Calculations on Al2 Cu2 Ni1 (space group R3m) with HSE06 yield an average DOS within approximately ±0.4 eV of the Fermi level of 0.328 states/eV per atom.
With r²SCAN, we obtain for a neutral F vacancy (4-fold site) in Rb2NaNbOF5 (space group I4mm) (30-atom cell) (remark: doubtful: the average over energy may be far from the value at the Fermi level itself, and can even change the other way) an average DOS within approximately ±0.4 eV of the Fermi level of 0.302 states/eV per atom.
With mBEEF, we obtain for Fe2 Mn1 Si1 (space group Fm-3m) an average DOS within approximately ±0.4 eV of the Fermi level of 0.712 states/eV per atom, a near-E<sub>F</sub> spin polarization of 98.79 % and a largest atomic spin magnetic moment of 2.882 Bohr magnetons.
With PBEsol, we obtain for Al3 Rh1 Ta2 (space group P6<sub>3</sub>/mmc) an average DOS within approximately ±0.4 eV of the Fermi level of 0.593 states/eV per atom.
Calculations on Au1 Sb1 (space group P2<sub>1</sub>/m) with HSE06 yield an average DOS within approximately ±0.4 eV of the Fermi level of 0.348 states/eV per atom.
Calculations on Ga1 Ni4 Sb1 Zr2 (space group C2/m) with HSE06 yield an average DOS within approximately ±0.4 eV of the Fermi level of 0.388 states/eV per atom.
With r²SCAN, we obtain for Ba3 In4 La1 (space group P4/mmm) an average DOS within approximately ±0.4 eV of the Fermi level of 0.687 states/eV per atom.
Calculations on a neutral Fe-on-Cr antisite in Cr2FeGaN (space group P4/mmm) (30-atom cell) with HSE06 yield an average DOS within approximately ±0.4 eV of the Fermi level of 0.294 states/eV per atom, a near-E<sub>F</sub> spin polarization of 19.75 %, a net spin magnetization integrated over the cell of 56.18 Bohr magnetons and a largest atomic spin magnetic moment of 2.978 Bohr magnetons.
Calculations on an antimony dopant on a niobium site (Sb<sub>Nb</sub>) in 2H-niobium disulfide (1 of 8 replaced) with TASK yield an average DOS within approximately ±0.4 eV of the Fermi level of 0.503 states/eV per atom.
With MS-B86bl, we obtain for rock-salt titanium carbide an average DOS within approximately ±0.4 eV of the Fermi level of 0.143 states/eV per atom.
Calculations on a neutral Bi vacancy (site 1 of 2) in Sc4AsBi3 (space group Cmmm) (32-atom cell) with HSE06 yield an average DOS within approximately ±0.4 eV of the Fermi level of 0.327 states/eV per atom.
Calculations on a silver dopant on a tungsten site (Ag<sub>W</sub>) in δ-tungsten mononitride (1 of 18 replaced) with HSE06 yield an average DOS within approximately ±0.4 eV of the Fermi level of 0.300 states/eV per atom.